First-principles data

Crystal  Functional  Remark  Result
reaction Ir(C2H4)2(Cp)* → Ir(C2H4)(Cp)* + C2H4* on Al/Ir-terminated IrAl(110)  harmonic transition-state theory on r2SCAN+rVV10//rev-vdW-DF2  the same calculation in rev-vdW-DF2 missed its lab check on barriers; only an estimate, as no saddle converged  log10(k_1/s⁻¹), forward step, T = 200 °C -6.8; log10(k_1/s⁻¹), forward step, T = 300 °C -3.0; log10(k_1/s⁻¹), forward step, T = 400 °C -0.4; log10 of the reverse rate constant in s⁻¹ at 300 °C, per site at unit coverages -25.2; log10 of the probability of reaction per surface impingement from the gas at 300 °C -13.6
dissociation of adsorbed cyclo[CH(SiCl3)CHCHCHCH] into adsorbed Cp and SiCl3 on the Si-terminated (10-11) surface of hexagonal MoSi2  harmonic transition-state theory on rev-vdW-DF2  this method missed its lab check on barriers  log10(k_1/s⁻¹), forward step, T = 200 °C -5.4; log10(k_1/s⁻¹), forward step, T = 300 °C -2.0; log10(k_1/s⁻¹), forward step, T = 400 °C 0.4; log10 of the reverse rate constant in s⁻¹ at 300 °C, per site at unit coverages -1.0; log10 of the probability of reaction per surface impingement from the gas at 300 °C -9.1
surface decomposition of TaF2* to TaF* + F* on the Si termination of TaSi2(10-12)  harmonic transition-state theory on rev-vdW-DF2  this method missed its lab check on barriers  log10(k_1/s⁻¹), forward step, T = 200 °C 10.5; log10(k_1/s⁻¹), forward step, T = 300 °C 10.8; log10(k_1/s⁻¹), forward step, T = 400 °C 11.0; log10 of the reverse rate constant in s⁻¹ at 300 °C, per site at unit coverages 10.0
surface decomposition of Al(C2H5)Cl* to Al(C2H5)* + Cl* on the Al termination of Al3Ta(110)  harmonic transition-state theory on r2SCAN+rVV10//rev-vdW-DF2  the same calculation in rev-vdW-DF2 missed its lab check on barriers; no saddle was found on the path  log10(k_1/s⁻¹), forward step, T = 200 °C 7.7; log10(k_1/s⁻¹), forward step, T = 300 °C 8.7; log10(k_1/s⁻¹), forward step, T = 400 °C 9.5
Mo–CH2CHCH2 bond cleavage in adsorbed Mo(CH2CHCH2), giving Mo* + CH2CHCH2*, on Mo(110)  harmonic transition-state theory on RPBE//rev-vdW-DF2  -  log10(k_1/s⁻¹), forward step, T = 200 °C 7.0; log10(k_1/s⁻¹), forward step, T = 300 °C 8.0; log10(k_1/s⁻¹), forward step, T = 400 °C 8.6; log10 of the reverse rate constant in s⁻¹ at 300 °C, per site at unit coverages 6.2
CH2CO* fragmentation step giving CH2* + CO* on an Ru(0001) slab  harmonic transition-state theory on RPBE//rev-vdW-DF2  no saddle, as the path falls straight to the products  log10(k_1/s⁻¹), forward step, T = 200 °C 11.8; log10(k_1/s⁻¹), forward step, T = 300 °C 12.1; log10(k_1/s⁻¹), forward step, T = 400 °C 12.4; log10 of the reverse rate constant in s⁻¹ at 300 °C, per site at unit coverages 2.8; log10 of the probability of reaction per surface impingement from the gas at 300 °C 0.0
reaction Ta((CH3)3CNH)(NH)* → Ta((CH3)3CN)(NH)* + H* on N-terminated ε-TaN(10-11)  harmonic transition-state theory on RPBE//rev-vdW-DF2  -  log10(k_1/s⁻¹), forward step, T = 200 °C 5.7; log10(k_1/s⁻¹), forward step, T = 300 °C 6.9; log10(k_1/s⁻¹), forward step, T = 400 °C 7.8; log10 of the reverse rate constant in s⁻¹ at 300 °C, per site at unit coverages -0.1
surface reaction HCl(ads) → Cl(ads) + H(ads) on Si-terminated CoSi2(111)  harmonic transition-state theory on optB88-vdW//rev-vdW-DF2  the same calculation in rev-vdW-DF2 missed its lab check on barriers  log10(k_1/s⁻¹), forward step, T = 200 °C 10.1; log10(k_1/s⁻¹), forward step, T = 300 °C 10.5; log10(k_1/s⁻¹), forward step, T = 400 °C 10.7; log10 of the reverse rate constant in s⁻¹ at 300 °C, per site at unit coverages 3.2; log10 of the probability of reaction per surface impingement from the gas at 300 °C -1.5
surface reaction PO(ads) → O(ads) + P(ads) on Si-terminated Mo3Si(110)  harmonic transition-state theory on RPBE//rev-vdW-DF2  the saddle has no imaginary mode on a rigid slab  log10(k_1/s⁻¹), forward step, T = 200 °C 11.1; log10(k_1/s⁻¹), forward step, T = 300 °C 11.4; log10(k_1/s⁻¹), forward step, T = 400 °C 11.6; log10 of the reverse rate constant in s⁻¹ at 300 °C, per site at unit coverages 4.9
Al–ligand bond cleavage in adsorbed Al(N(CH3)2)3Cl yielding surface-bound Al(N(CH3)2)2Cl and N(CH3)2 fragments on Al-terminated Al3Ti(110)  harmonic transition-state theory on r2SCAN+rVV10//rev-vdW-DF2  the same calculation in rev-vdW-DF2 missed its lab check on barriers  log10(k_1/s⁻¹), forward step, T = 200 °C 8.5; log10(k_1/s⁻¹), forward step, T = 300 °C 9.3; log10(k_1/s⁻¹), forward step, T = 400 °C 9.9; log10 of the reverse rate constant in s⁻¹ at 300 °C, per site at unit coverages -0.3
the reaction SiCl2F* → SiClF* + Cl* on Si-terminated C54-TiSi2(111)  harmonic transition-state theory on rev-vdW-DF2  this method missed its lab check on barriers; the saddle has no imaginary mode on a rigid slab  log10(k_1/s⁻¹), forward step, T = 200 °C 10.3; log10(k_1/s⁻¹), forward step, T = 300 °C 10.8; log10(k_1/s⁻¹), forward step, T = 400 °C 11.1; log10 of the reverse rate constant in s⁻¹ at 300 °C, per site at unit coverages 11.6
Ni(CH2CHCH2)(CH2CHCH)* fragmentation step giving Ni(CH2CHCH2)* + CH2CHCH* on an Ni(111) slab  harmonic transition-state theory on optB88-vdW//rev-vdW-DF2  the same calculation in rev-vdW-DF2 missed its lab check on barriers; the saddle has no imaginary mode on a rigid slab  log10(k_1/s⁻¹), forward step, T = 200 °C 7.1; log10(k_1/s⁻¹), forward step, T = 300 °C 7.9; log10(k_1/s⁻¹), forward step, T = 400 °C 8.6; log10 of the reverse rate constant in s⁻¹ at 300 °C, per site at unit coverages 10.0
CH3NC* → CH2NC* + H* on Co/Si-terminated CoSi(100)  harmonic transition-state theory on rev-vdW-DF2  this method missed its lab check on barriers  log10(k_1/s⁻¹), forward step, T = 200 °C 1.4; log10(k_1/s⁻¹), forward step, T = 300 °C 3.0; log10(k_1/s⁻¹), forward step, T = 400 °C 4.2; log10 of the reverse rate constant in s⁻¹ at 300 °C, per site at unit coverages 9.1
chlorine transfer from adsorbed SiH3Cl to the Si-terminated TiSi(210) surface (b < c < a setting) to form adsorbed SiH3  harmonic transition-state theory on rev-vdW-DF2  this method missed its lab check on barriers  log10(k_1/s⁻¹), forward step, T = 200 °C 12.3; log10(k_1/s⁻¹), forward step, T = 300 °C 12.4; log10(k_1/s⁻¹), forward step, T = 400 °C 12.4; log10 of the reverse rate constant in s⁻¹ at 300 °C, per site at unit coverages 9.9; log10 of the probability of reaction per surface impingement from the gas at 300 °C 0.0
CH2NH2* fragmentation step giving CH2* + NH2* on an Co(0001) slab  harmonic transition-state theory on RPBE//rev-vdW-DF2  -  log10(k_1/s⁻¹), forward step, T = 200 °C 3.4; log10(k_1/s⁻¹), forward step, T = 300 °C 5.1; log10(k_1/s⁻¹), forward step, T = 400 °C 6.3; log10 of the reverse rate constant in s⁻¹ at 300 °C, per site at unit coverages 3.3
the reaction IrH(PF3)* → Ir(PF3)* + H* on Ir(111)  harmonic transition-state theory on rev-vdW-DF2  this method missed its lab check on barriers  log10(k_1/s⁻¹), forward step, T = 200 °C 10.3; log10(k_1/s⁻¹), forward step, T = 300 °C 10.8; log10(k_1/s⁻¹), forward step, T = 400 °C 11.2; log10 of the reverse rate constant in s⁻¹ at 300 °C, per site at unit coverages 11.8